Calculated properties

With r2SCAN ΔSCF on r2SCAN+rVV10 geometries, we obtain for an N atom (in C2H6N; bonded to 2 C, and to In of the surface) of the adsorbed product of the step Hf(NMe2)4 → Hf(NMe2)3* + NMe2* on bare InAs(110) (coverage 0.64 per nm²) (remark: not checked against measurements; the product may have lower forms) a N 1s BE shift from N attached to 2 C and one Hf in TDMAHf vapor of -1.35 eV, an initial-state contribution to the N 1s core-level shift relative to N bonded to 2 C and Hf in gas-phase Hf(NMe2)4 of 0.42 eV and a final-state contribution to the N 1s binding energy shift relative to N bonded to 2 C and Hf in gas-phase Hf(NMe2)4 of -1.77 eV. With r2SCAN+rVV10, we obtain for V single atom on freestanding graphene with a one-hexagon pore whose 6 edge atoms are singly passivated by F (most stable binding configuration) (remark: a lower state that displaces an atom of the sheet isn't counted) a vertical distance from the sheet midplane of 0.01 Å, a Bader charge of V of 1.60 e and a minimum V–F distance of 2.01 Å. Calculations on CH3N(CH)CH3 adsorbed on Al/Ru-terminated RuAl(110) with rev-vdW-DF2 yield a shortest C–Ru bond length between adsorbate and surface of 2.07 Å, a shortest C–Al bond length between adsorbate and surface of 2.38 Å, a shortest N–Al bond length between adsorbate and surface of 2.09 Å and a r_max(C–N), adsorbate-internal bonds of 1.50 Å. With r2SCAN+rVV10 on rescaled r2SCAN geometries, we obtain for the bound F–vacancy pair, with the vacancy on the B site, in titanium diboride (TiB2) (P6/mmm, No. 191) (remark: not checked against measurements) a log10 of the vacancy concentration per host atom required to trap 50% of the F at 100 °C of -48.1, a log10 of the vacancy concentration per host atom required to trap 50% of the F at 400 °C of -26.8 and a log10 of the vacancy concentration per host atom required to trap 50% of the F at 800 °C of -16.9. Calculations on molybdenum impurity atoms dissolved in niobium disilicide (NbSi2) (P6_222, No. 180) (rich limits from the elemental reference phases or the onset of spontaneous vacancy formation, neglecting secondary compound phases) with PBEsol on r2SCAN geometries (remark: the same calculation in r2SCAN missed its lab check; this route is in doubt) yield an equilibrium activation energy Q for diffusion via Nb vacancies in the Nb-rich limit, measured from its lowest-energy site of 8.81 eV and a Q (V_Nb mechanism, equilibrium, Si-rich, from the most stable site) of 6.83 eV. Calculations on the antipolar Pbca phase of ZrO2 with Er substituted on 6.25% of the cation sites and 1.56% of the O sites vacant for charge compensation (in-plane lattice fixed to the polar phase's (111) plane at 0% biaxial strain, most stable orientation of this phase, one Zr30Er2O63 special quasirandom structure) with PBEsol (remark: not checked against measurements) yield a min(apc, bpc, cpc) of 5.042 Å, a bpc (apc ≤ bpc ≤ cpc) of 5.102 Å and a largest of the three pseudocubic cell lengths of 5.257 Å. With LAK on r2SCAN geometries, we obtain for a Zn atom (bonded to 4 O; 3.15 Å from the defect) at an O vacancy holding one H (charge -1; as H on metal; the missing O was bonded to 2 In and 2 Zn; nearest metals Zn at 1.8 Å, In at 1.9 Å, In at 1.9 Å, Zn at 2.5 Å and Zn at 3.1 Å) in amorphous In-Ga-Zn oxide (In:Ga:Zn = 5:1:6) (remark: such values missed their lab check; a learned potential made the glass; the structure isn't a minimum in HSE06; metals trap two of the electrons, and in HSE06 such forms are almost never as stable as charge +1) an electric quadrupole interaction constant C_Q(⁶⁷Zn) of -16.8 MHz. With HSE06, we obtain for a complex of a hafnium substitutional on aluminum and an aluminum-site vacancy in sapphire (alumina) (charge -3, spin 1/2, about C1 symmetry, nucleus: Al with 6 O at 1.83 to 1.99 Å, 2.92 Å from the atom with the most spin) (remark: the isotropic part lacks core polarization) a ²⁷Al isotropic hyperfine coupling constant of 18.4 MHz and a ²⁷Al anisotropic hyperfine constant b (A∥ = a + 2b) of 0.55 MHz. Calculations on vacancy-mediated migration of titanium in purple plague (AuAl2) (Fm-3m, No. 225) (Al-site substitutional–vacancy pair, vacancy also on the Al site) with optB86b-vdW on r2SCAN geometries (remark: the same calculation in r2SCAN missed its lab check) yield a Q at fixed vacancy concentration of 0.96 eV. With r2SCAN ΔSCF on r2SCAN+rVV10 geometries, we obtain for an O atom (bonded to H and C; donating an H bond to O) of intact adsorbed hexafluoroacetylacetone (enol) on fluorinated (001)-oriented m-HfO2 slab with 7.6 bridge-bonded F atoms per nm² (areal coverage of 0.95 per square nanometer) (remark: its lab check passed, but had no case like this; one of several forms of this termination; the surface is metastable, as it has a lower form; at best metastable, as a reacted form is lower) an O 1s BE (vs. E_vac of the adsorbate-free surface, one-point calibration to experiment) of 539.14 eV, an O 1s binding energy shift relative to the substrate peak of 2.70 eV, an O 1s CLS in the initial-state approximation, relative to the substrate peak of 0.99 eV and a final-state (screening) contribution to the O 1s binding energy shift from the substrate line of 1.71 eV. With r2SCAN+rVV10 on rev-vdW-DF2 geometries, we obtain for an ordered monolayer of the sulfonic acid C8H18O3S (R-SO3H → RSO3* + ½ H2, R = octyl) on pristine Ir(111) (packing density 4.49 molecules/nm², 2 per supercell) (remark: not checked against measurements; a thicker slab probably binds a little more strongly) a per-molecule reaction energy ΔEr (from the uncoated surface and gaseous reactant, ΔEr < 0 favorable) of -1.79 eV. Calculations on a complex of a zinc substitutional on gallium and a nitrogen-site vacancy in gallium nitride (GaN) (charge +1, spin 1/2, about Cs symmetry, nucleus: N with 4 Ga at 1.90 to 1.98 Å, 1.9 Å from the atom with the most spin, mean of 2 alike) with r2SCAN on HSE06 geometries (remark: this charge is never the stable one; in a test radical the isotropic part was over 25% off the all-electron value) yield a ¹⁴N Fermi contact hyperfine constant of 6.96 MHz and a ¹⁴N dipolar HFCC A_dip (A∥ = A_iso + 2A_dip) of 1.84 MHz. With r2SCAN, we obtain for a Si dangling bond (backed by two Si and one Ge, a centre of the Pb family) near the interface of SiO2/Si0.5Ge0.5(001) strained to Si (0.9 Å into the Si0.5Ge0.5 from interface 1, total charge 0, reaction: Si• + NH3 → Si-NH2 + H) (remark: one path at one site in one model; the bonds that change differ from those named; the released atom ends up bonded, not free; may include a change elsewhere in the stack; the products have a lower arrangement; only H's modes are counted; not checked against measurements) a ΔE_ZPE‡ (forward, H) of -0.213 eV, a ΔZPE of the forward barrier for D of -0.151 eV, a ZPE correction to the reverse activation energy (H) of -0.089 eV, a ZPVE correction to the reverse reaction barrier with D of -0.063 eV, a ΔZPE of reaction for H of -0.125 eV and a zero-point vibrational energy (ZPVE) correction to the energy of reaction, deuterium case of -0.088 eV. With optB86b-vdW on r2SCAN geometries, we obtain for Sb_i diffusion in nickel monosilicide (NiSi) (Pnma, No. 62) (b is the shortest and c the longest lattice vector) (remark: not checked against measurements) a migration energy along [010] of 1.82 eV, a 3D migration barrier of 2.29 eV and a transition-state solution energy of Sb, highest saddle, vs. elemental bulk Sb of 6.38 eV. With r2SCAN, we obtain for an In atom (bonded to 5 O; 2.21 Å from the defect) at an O vacancy holding two H (charge 0; as two H on metals; the missing O was bonded to 3 In; nearest metals In at 1.8 Å, In at 2.2 Å, In at 2.3 Å, In at 3.1 Å and In at 3.3 Å) in amorphous In-Zn-O with In:Zn = 5:1 (remark: not checked against measurements; a learned potential made the glass; includes a lasting rearrangement of the glass; with the core hole its sign may differ) an initial-state contribution to the In 1s binding energy shift from the average over In atoms in the defect-free film of 0.47 eV and an In 1s binding energy shift without final-state effects, relative to the same atom in the absence of the defect of 0.27 eV. With HSE06, we obtain for a Si dangling bond (backed by three C) with added Cl near the interface of Al2O3 on 4H-SiC(0001) (0.9 Å into the 4H-SiC from interface 1, the Si face, (0001), of 4H-SiC against Al2O3) (remark: one site in one model; the passivant also bonds to other atoms) a M_tot (spin) for charge state 0 of 0.00 μ_B, a shortest bond length of the Cl atom, to Si, charge state 0 of 2.082 Å and a net atomic charge on the Cl atom from IAO population analysis, charge state 0 of -0.14 e. Calculations on gaseous PbH (name: lead monohydride) with binary-encounter-Bethe (BEB) theory on Hartree-Fock orbitals with an ωB97M-V threshold (remark: this method missed its lab check; too low, as an outer core shell is left out) yield a maximum of the total ionization cross section σ_ion(E) for electron collisions of 5.81 Å². Calculations on a surface O atom (bonded to 2 H and 2 La; donating an H bond to O; 0.2 Å below the adsorbate-free surface's top heavy atom) beside reacted Cl2 (split into 2 × Cl (on La)) on hydroxylated hexagonal La2O3(0001), with 10.0 OH per nm² (coverage 0.83 per nm²) with r2SCAN on r2SCAN+rVV10 geometries (remark: one of several forms of this termination; the surface is metastable, as it has a lower form; other products may be lower; a little less sure, as it converged slowly) yield a Bader charge on O in the core-hole state, including the charge of the hole of -0.86 e. With r2SCAN-D4//rev-vdW-DF2, we obtain for solid In2(mmp)2(Me)4 (molecular crystal, space group P21/c, Z = 2 in the primitive cell) (remark: the same calculation in rev-vdW-DF2 missed its lab check on differences between like compounds; melting and decomposition are ignored; this method overstates metal-organics' vapor pressures, on average over tenfold) a log10(p_vap/Pa) at 25 °C of -1.0, a log10(p_vap/Pa) at 75 °C of 1.7, a log10(p_vap/Pa) at 125 °C of 3.7, a log10(p_vap/Pa) at 175 °C of 5.2 and a temperature giving 1 Torr saturation vapor pressure over the solid of 358 K. Calculations on an S-substituted N dangling bond (two Si neighbours) near the Si2N2O/Si(001) interface (d_int = 3.2 Å (in a-Si2N2O, from interface #2)) with HSE06 (remark: one site in one model; shallow levels aren't counted) yield a stable charge state throughout the Si band gap of 0.00 e. Calculations on the band of the symmetric stretch of H bonded to B and Ge (one mode per cell) at the reacting site after the step B2H6(g) → BH3* + BH3(g) (at two bonded surface atoms (bare Ge and bare Ge)) on otherwise hydrogen-terminated Si(110) surface (cell covering 1.3 square nanometres) with r2SCAN+rVV10 (remark: not checked against measurements; the product may have lower forms) yield an infrared intensity per cell for polarization perpendicular to the surface of 0.1 km/mol. Calculations on a C atom (in C4H12NSi; bonded to 3 H and Si; one of 2 alike) of reacted SiMe3(NMe2) (split into C4H12NSi (on C and Si) and CH3 (on Si)) on bare 4H-SiC(11-20) (coverage 0.93 per nm²) with HSE06 ΔSCF on r2SCAN+rVV10 geometries (remark: not checked against measurements; other products may be lower) yield a C 1s binding energy shift vs. C bound to 3 H and Si in gas-phase DMATMS of 0.38 eV. Calculations on SiH2(NHtBu)2 adsorbed on bare Ti(0001) (molecular adsorption, coverage 0.64 nm⁻²) with r2SCAN+rVV10 (remark: the slab's magnetism is unchecked; the slab's magnetism is probably much exaggerated; at best metastable, as a reacted form is lower in r2SCAN+rVV10) yield a ΔΦ of -1.03 eV and an absolute net spin population of the adsorbate from Hirshfeld analysis of 0.74 μ_B. Calculations on amorphous Ti72W18N10 (melt-quenched) with r2SCAN on PBEsol geometries (remark: a learned potential made the glass) yield an approximate fractional Ti character of the projected DOS at εF of 83 %, an approximate fractional W character of the projected DOS at εF of 16 % and an approximate fractional N character of the projected DOS at εF of 0.0 %. Calculations on Ti_2 on ML 1T-PtSe2 (lowest-energy motif found, surface reactions not excluded) with r2SCAN+rVV10 (remark: an atom lies within the surface; it reacts with the surface, and a lower structure may well be missing) yield a shortest Ti-Ti distance in the cluster of 2.91 Å, a d_min to surface Se of 2.35 Å, a qB(cluster) of 3.29 e, a Σm_Hirshfeld over the cluster atoms (spin only) of 0.0 μ_B and an adhesion energy of the cluster to the support, without cluster relaxation energy (positive = attractive) of 10.11 eV. Calculations on hydrogen interstitial in a-In2O3 (model 3 (180 atoms/cell)) with DD-PBE0 + transition-state theory with r2SCAN prefactors (remark: a learned potential made the glass; the activation energy is too high, to judge by measurements) yield a defect diffusivity at 100 °C in charge state +1, as log10(D in cm²/s) of -18.2. With LAK on r2SCAN geometries, we obtain for a Zn atom (bonded to 4 O; 2.66 Å from the defect) at interstitial H (charge +1; as a hydroxyl; nearest metals Zn at 2.5 Å, In at 2.6 Å, In at 2.6 Å, Zn at 2.7 Å and In at 2.8 Å) in amorphous In-Zn-O with In:Zn = 2:1 (remark: such values missed their lab check; a learned potential made the glass) an electric quadrupole interaction constant C_Q(⁶⁷Zn) of 21.4 MHz. With RPBE//rev-vdW-DF2, we obtain for the reaction SiH2(CH3)2* → SiH(CH3)2* + H* on Co(0001) (remark: it probably has a faster way to split; no saddle was found on the path; further bonds break past the saddle; the reactant is unbound in this method, so this means little; the top lies below the separated reactants or products) a barrier along the proposed path, relative to the adsorbed reactant of -0.01 eV. Calculations on the aqueous oxidation of the Ge-H bond of GeH(SiH3)2-H (a cluster model of SiGe) by H2SO5 (3 further explicit waters, etchant at 1 mol/L, its parts already together, one-step oxidation) with ωB97M-V/SMD//B3LYP-D4 (remark: this method missed its lab check; probably too high, as this functional overestimates saddles with a long O-O bond) yield a Gibbs energy of the transition state relative to the separated reactants (Ge-O forms, H-O forms, Ge-H breaks, O-O breaks and H transfer, 25 °C) of 129.6 kJ/mol. With HSE06 ΔSCF on r2SCAN geometries, we obtain for an In atom (neighbours O at 2.13, 2.16, 2.19, 2.22, 2.25 and 2.37 Å; nearest metal In at 3.26 Å; 2.53 Å from the defect) at interstitial H (charge +1; as a hydroxyl; nearest metals In at 2.5 Å, In at 2.7 Å, In at 2.7 Å, In at 2.8 Å and In at 2.9 Å) in amorphous In-Ga oxide (In:Ga = 2:1) (remark: not checked against measurements; a learned potential made the glass; without the cell's charged background, about 0.2 eV higher per unit of positive charge) an In 3d XPS binding energy shift vs. the mean over In atoms in the defect-free film of 0.50 eV. Calculations on B out-diffusion at Si-terminated PtSi(011) (axis order b < a < c, 1.3 nm⁻² of B, most stable site (depth ≤ 2.37 Å) to most stable surface site) with RPBE + harmonic transition-state theory on rescaled rev-vdW-DF2 geometries and vibrations (remark: not checked against measurements; a host atom moved far off its site; a lower route may have been missed; the saddle leads to a state with a displaced host atom) yield a decadic logarithm of the 200 °C rate coefficient in s⁻¹ of 6.1, a decadic logarithm of the 300 °C rate coefficient in s⁻¹ of 7.4 and a decadic logarithm of the 400 °C rate coefficient in s⁻¹ of 8.3. With r2SCAN+rVV10, we obtain for a 6-layer WS2 stack with AbA CaC AbA BcB AbA BcB stacking (atomic planes listed from the bottom, A/B/C for anions and a/b/c for cations) (remark: not checked against measurements) an average electrostatic potential at the atoms of layer 5 relative to those of layer 4 (layers numbered from the bottom) of 53.9 mV, a Δne transferred upwards from layer 4 to layer 5 of -1.73 ×10¹² cm⁻², an average electrostatic potential at the atoms of layer 6 relative to those of layer 5 (layers numbered from the bottom) of -60.3 mV and a Δne transferred upwards from layer 5 to layer 6 of 1.72 ×10¹² cm⁻².